First-principles data

compound & case & functional & remark & initial-state average ICOHP of the back bonds to Y left unbroken, for surface O that gains 1 added H neighbours [eV] & mean ICOHP of the intact O–Y back bonds after modification, for surface O bonded to 1 added H [eV] \\
\hline
bixbyite-type Y$_{2}$O$_{3}$(111) with 6.2 HBr per nm² adsorbed on the clean surface & lateral cell area of 1.94 nm² & r²SCAN+rVV10 & a rebuilt layer, which a real surface needn't reach; from a provisional projection & -4.45 & -2.91 \\